DFT results

Formula	Symmetry	Functional	Remark	E − E(Ia3̄) [meV per atom]
open-framework silicon (Si24)	Cmcm	GGA-PBEsol	-	-26.05
A-type lutetium oxide	-	PW91	doubtful: it includes the strain energy of another functional's geometry	93.43